Simulation summary

| crystal | symmetry | theory | remark | result | expt. |
|---|---|---|---|---|---|
| Ti4SnSe8 | R-3m, no. 166 | DFT-r2SCAN | - | d(log moment)/d(log volume) 1.14; bulk modulus of elasticity 35.2 GPa | - |
| PdGaSi | F-43m | DFT-r2SCAN | - | reflectance (λ = 450 nm) 56 %; reflectance (λ = 550 nm) 44 %; reflectance (λ = 633 nm) 52 %; reflectance (λ = 650 nm) 53 % | - |
| Ba2MnTaO6 | I4/mmm, no. 139 | r2SCAN+U | - | electron density-of-states effective mass 2.2 mₑ; conduction-band effective DOS at 300 K 8.2e+19 cm⁻³; energy offset of the next same-spin conduction band 1.56 eV; effective hole mass 0.77 mₑ; effective hole mass for density of states calculations 1.9 mₑ; effective density of states for holes at T = 300 K 6.4e+19 cm⁻³ | - |
| B2 PdAl | - | DFT-r2SCAN | - | plasma frequency ω_p 8.32 eV; root-mean-square Fermi velocity 11.3 ×10⁵ m/s; ρλ 8.13 ×10⁻¹⁶ Ω m² | - |
| 15R-zinc monosulfide | - | r2SCAN shifted to the HSE06 gap | - | n_o(589 nm) 2.36; n_c(589 nm) 2.38 | ZnS (wurtzite, P63mc): refractive index = 2.25 (at 5000 nm, in the basal plane), refractive index = 2.38 (at 589 nm, along c) |
| In4SnS7 | Pc, no. 7 | r2SCAN+rVV10 | - | energy separation between the two highest valence bands 0.00 eV | - |
| La3Al4Ge4 | C2/m | DFT-r2SCAN | - | density of electronic states at ε_F 0.31 per eV per atom | - |
| caesium hexahydroperoxostannate | P-3, no. 147 | r2SCAN+rVV10 | - | pressure derivative of the band gap 19.8 meV/GPa; calculated band gap volume deformation potential -0.56 eV; calculated dE_g^dir/d ln V -0.69 eV; bulk modulus of elasticity 28.4 GPa | - |
| KPaUO6 | Imma, no. 74 | DFT-r2SCAN | - | K-site V_zz -1.24 ×10²¹ V/m²; electric field gradient asymmetry η at the potassium nucleus 0.70; K quadrupolar coupling constant C_Q (absolute value) 1.81 MHz; maximum potassium nuclear quadrupole resonance (NQR) frequency 0.977 MHz; Pa-site V_zz -18.1 ×10²¹ V/m²; electric field gradient asymmetry η at the protactinium nucleus 0.40 | - |
| CoMnO4 | Pmc21, no. 26 | r2SCAN+U+rVV10 | - | pressure derivative of the band gap -30.1 meV/GPa; calculated band gap volume deformation potential 1.36 eV; calculated dE_g^dir/d ln V 1.18 eV; d(log moment)/d(log volume) 0.16; bulk modulus of elasticity 45.1 GPa | - |
| La2Pd3AgGe4 | P-4m2, no. 115 | DFT-r2SCAN | - | bare intraband plasma frequency ħω_p 4.80 eV; lowest unscreened intraband plasma energy over electric-field directions 3.79 eV; energy of the lowest plasmon mode 12.75 eV; plasmonic FOM (−Re ε/Im ε) at 633 nm 0.18; α_s (opaque sample) 42 %; visible light transmittance of a 10 nm film 34 % | - |
| RbYSeS | P63mc, no. 186 | r2SCAN+rVV10 | - | volume 28.5 Å3/atom | - |
| Rh5Pt3 | P4/mmm, no. 123 | DFT-r2SCAN | - | volume 14.3 Å3/atom | - |
| Ti6Co2Rh | Immm, no. 71 | DFT-r2SCAN | - | Ti–Co nearest-neighbor distance 2.30 Å; Ti–Rh nearest-neighbor distance 2.54 Å | - |
| SrAu4Zn2Al | R-3m | DFT-r2SCAN | - | formation energy -0.44 eV atom⁻¹ | - |
| Mg2ScTaO6 | R3, no. 146 | DFT-r2SCAN | - | volume 11.0 Å3/atom | - |
| rubidium polyphosphate | P21/c, no. 14 | DFT-r2SCAN | - | Rb 4p orbital occupancy per atom 6.0; centroid of the occupied Rb 4p PDOS (E_VBM = 0) -7.96 eV; P 3p orbital occupancy per atom 1.2; centroid of the occupied P 3p PDOS (E_VBM = 0) -5.14 eV; O 2p orbital occupancy per atom 5.0; centroid of the occupied O 2p PDOS (E_VBM = 0) -2.42 eV | - |
| MgGaAlTe4 | I-4, no. 82 | DFT-HSE06 | - | calculated electronic band gap 2.25 eV | - |
| LiMnAlF6 | P-31c, no. 163 | r2SCAN+U | - | energy above hull (E_hull) 0.0 meV/atom; ρ 3.53 g/cc | LiMnAlF6 (trigonal): density = 3.45 g/cm³ (X-ray density) |
| La3Mg4Ir4 | Immm, no. 71 | DFT-r2SCAN | metallic, and in good metals electrons carry most of the heat | bulk-to-shear modulus ratio 3.14; longitudinal acoustic velocity 3.74 km s⁻¹; v_t 1.77 km s⁻¹; Debye velocity 1.99 km s⁻¹; Debye temperature T_D 213 K; minimal lattice thermal conductivity (k_min) 0.52 W m⁻¹ K⁻¹ | - |
| LiNiAsO4 | Pnma | r2SCAN+U shifted to the HSE06 gap | - | direct absorption onset at α = 1 μm⁻¹ 5.40 eV; calculated absorption edge offset above E_g 0.45 eV; direct absorption onset at α = 10 μm⁻¹ 5.59 eV; direct contribution to the absorption coefficient at 589 nm 0.00 per μm; ideal solar conversion efficiency of a 0.5 micron thick PV cell without phonon-assisted absorption 0.0 % | - |
| LaNbO3(TeO3) | P-1, no. 2 | DFT-r2SCAN | - | hole effective mass at 9° from the c* axis 2.0 mₑ; hole eff. mass (31° from a) 27 mₑ; hole mass m_h at 31° off the b-axis 38 mₑ | - |
| MgMn2S4 | Imma | DFT-HSE06 | - | calculated smallest valence-to-conduction band separation at the same k-point 1.05 eV | - |
| Na6SrCl8 | Fm-3m, no. 225 | r2SCAN+rVV10 | - | average atomic basin volume of sodium from Bader analysis 9.2 Å^3; average atomic basin volume of strontium from Bader analysis 17.5 Å^3; average atomic basin volume of chlorine from Bader analysis 35.4 Å^3 | - |